DFT results

| Compound | Space group | Case | experimental value | Functional | Remark | Result |
|---|---|---|---|---|---|---|
| monoclinic ordered In0.75Al0.125Ga0.125N | Cm | - | - | DFT-PBEsol | - | mean atomic volume 14.2 A^3/atom |
| beta-tritin tetranitride(0001) | - | 8.7 Å film | - | PBE+D3 | - | E_vac − EF 5.72 eV |
| monoclinic Ga4In3P5As2 | Cm | - | - | DFT-r2SCAN | - | lattice constant a 17.61 angstrom; unit-cell parameter b 4.025 angstrom; unit cell dimension c 9.875 angstrom |
| B1 lithium chloride(110) | - | 9.1 Å film | - | RPBE | - | VBM depth below vacuum 6.64 eV |
| PbSb2O6-type CaSb2O6 | P-31m | (11-20) surface, 10.6 Å film | - | PBEsol+D3(BJ) | doubtful: it includes the strain energy of another functional's geometry | surface energy per unit area 1.70 J m⁻² |
| wurtzite aluminium nitride | P63mc | neutral nitrogen vacancy, 48-atom cell | - | DFT-PBEsol | - | average outward relaxation of the first-neighbor shell around the defect -0.018 angstrom; maximum host-atom displacement 0.083 angstrom |
| hexagonal gallium monophosphide(11-20) | - | 3.9 Å film | GaP (F-43m): ionisation energy 6 eV (approximate) | DFT-PBEsol | - | VBM depth below vacuum 5.83 eV |
| litharge (plumbous oxide) | - | two-dimensional (2D) nanosheet, 3 layers | - | HSE06@PBE | - | electron affinity χ 2.40 eV |
| monoclinic ZrHf2SSe5 | Cm | two-dimensional (2D) nanosheet, 2 layers | - | rev-vdW-DF2 | - | VBM depth below vacuum 5.79 eV |
| hexagonal WC | P-6m2 | Mo substituting for W, 25% Mo | - | DFT-PBE | - | density of states within about 0.4 eV of the Fermi energy 0.174 states/eV per atom |
| cubic NbC (columbium carbide) | F-43m | (110) slab, 13.7 Å film | NbC (Fm-3m): mean surface energy 2.35 J/m² | revPBE | doubtful: it includes the strain energy of another functional's geometry | surface energy per unit area 1.80 J m⁻² |
| orthorhombic CoFe2 | Fmmm | - | - | DFT-r2SCAN | doubtful: it includes the strain energy of another functional's geometry | ΔHf -0.10 eV atom⁻¹ |
| monoclinic Pb3Sn2Ge3Te2Se6 | Cm | - | - | rVV10 | - | mean atomic volume 29.4 A^3/atom |
| hexagonal MoCrN2 | P63/mmc | molybdenum-site tin, 1 in 8 | - | DFT-PBE | doubtful | substitutional energy 4.48 eV |
| SiO2 | C2 | neutral Si vacancy (site 1 of 3), 24-atom cell, O-rich | - | rSCAN | doubtful: it includes the strain energy of another functional's geometry | ΔEf 6.06 eV |
| monoclinic ordered In0.25Al0.75N | Cm | neutral nitrogen vacancy (site 3 of 4), 32-atom cell, from the pure elements | - | PET-OMat-S+D3(BJ) (machine-learned potential) | - | ΔEf 2.22 eV |